Computed values

[DFT (PBEsol)] Cd1 Ga7 Mg1 (Imm2): average bond length from Ga to its 12 closest atoms = 2.953 Å
[DFT (PBEsol)] Gd3Ni3AlGa2 (Amm2): average bond length from Ga to its 12 closest atoms = 2.896 Å